First-principles data

[r2SCAN+rVV10 with HSE06 band edges] Ag₂SnTeS₂ (Imm2, orthorhombic), Al_Sn, growth conditions most conducive to defect formation: formation energy in the 0 charge state with the Fermi level at the valence band maximum = 1.16 eV, formation energy in the -1 charge state with the Fermi level at the valence band maximum = 1.19 eV
[r2SCAN+rVV10] TiP₂O₆F₂(0001) surface (P3̄m1, trigonal), F-terminated, with P beneath, from the bulk band edges: electron affinity (EA) = 5.37 eV
[r2SCAN+rVV10] Cu₂CdGeTe₄ (I4̄2m, tetragonal): energy above the convex hull = 13 meV per atom, atomization energy per atom = 3.16 eV atom⁻¹, D_calc = 6.06 g/cm³, formation energy per atom including spin-orbit coupling = -0.193 eV atom⁻¹ [lab value: density = 6.05 g/cm³ (tetragonal)]
[r2SCAN with HSE06 band edges] ZnTi(BO₃)₂ (P2₁/c, monoclinic), Zn_Ti, growth conditions most conducive to defect formation (remark: further charges may be stable): formation energy in the -1 charge state with the Fermi level at the valence band maximum = 4.64 eV, formation energy in the -2 charge state with the Fermi level at the valence band maximum = 6.34 eV